| crystal | symmetry | case | functional | remark | result |
|---|---|---|---|---|---|
| As2In4NP | Cm, no. 8 | at 0.5 GPa | DFT (r2SCAN) | without LO-TO splitting | highest Γ-point phonon frequency 462 cm⁻¹ |
| Mg3Hg2ZnS6 | P3m1 | - | DSH | - | calculated band gap 2.17 eV |
| Al2MgPdPt2Zr3 | Amm2, no. 38 | - | hybrid DFT (HSE06) | - | formation energy from the elements -1.00 eV atom⁻¹ |
| AlInO3 | R3m, no. 160 | -1.2% equibiaxial strain in (11-20) | PBEsol on HSE06 bands+SOC | - | orientation-averaged electron mobility at 300 K 314.4 cm2/V·s; electron mobility μ_n (avg. in strained plane, T = 300 K) 304.1 cm2/V·s; μ_e at 300 K (⊥ strained plane) 335.0 cm2/V·s |
| CdHg2MgSe4 | Cm, no. 8 | - | SCAN | doubtful: it includes the strain energy of another functional's geometry | formation energy from the elements -0.62 eV atom⁻¹ |
| CrB-type nickel monoboride | - | uniaxially strained by -4.5% along [010] | PBEsol+DMFT | - | largest long-lived d-shell local moment in the paramagnetic state 0.030 μ_B; largest equal-time local magnetic moment of any d shell 1.054 μ_B; quasiparticle mass renormalization 1.160 |
| CaCo2O6 | P-31m | +2.25% uniaxial strain along [11-20] | hybrid DFT (HSE06) | - | net magnetic moment μ 0.44 μ_B/atom |
| ClHNa2O | P21/m, no. 11 | - | r2SCAN+D3(BJ) | - | calculated band gap 4.69 eV |